Compound & Space group & System & Method & E$_{ads}$(F) from r2SCAN [eV] \\
\hline
CNb$_2$Si & P6$_3$/mmc & (0001) face, slab: large & DFT-r2SCAN & -2.215 \\
InTi$_2$W & Fm$\bar{3}$m & (110) face, slab: large & DFT-r2SCAN & -2.418 \\
B2 RuGa & Pm-3m & (110) surface & DFT-r2SCAN & -0.139 \\
B2 AlNi & - & (110) face & DFT-r2SCAN & -0.907 \\
C$_3$SiZr$_4$ & P6$_3$/mmc & (10$\bar{1}$0) face & DFT-r2SCAN & -2.617 \\
C$_4$HfZr$_4$ & C2/m & (001) face, slab: large & DFT-r2SCAN & -3.466 \\
C$_2$Nb$_3$Sn & P6$_3$/mmc & (0001) face, slab: large & DFT-r2SCAN & -1.94 \\
Ti4MoTe4 & I4/m & (110) surface & DFT-r2SCAN & -1.599 \\
Fe6Ga2Al & C2/m & (010) surface & DFT-r2SCAN & -0.757 \\
GaTi$_2$ & P6$_3$/mmc & (11$\bar{2}$0) face & DFT-r2SCAN & -2.966 \\
Ti4ZnGa3 & Fmmm & - & DFT-r2SCAN & -1.802 \\
B$_2$Cr$_3$ & P4/mbm & (001) face, slab: large & DFT-r2SCAN & -1.845 \\
C$_2$Hf$_3$O & C2/m & (310) face & DFT-r2SCAN & -3.045 \\
Hf2Bi & C2/m & (001) surface & DFT-r2SCAN & -2.18 \\
AlFe$_2$Tb & P$\bar{3}$m1 & (10$\bar{1}$0) face & DFT-r2SCAN & -2.928 \\
ε-Cu$_3$Sn & Pmmn & (001) face & DFT-r2SCAN & -0.239 \\